{"compound": "perfect crystal of CsCl-type NiAl", "system": "pulled normal to (111) at 0 K with the lateral lattice held and no shear, in its smallest cell, which allows no slip", "method": "PBEsol", "remark": "not checked against measurements", "maximum normal stress in a first-principles tensile test [GPa]": 27.9}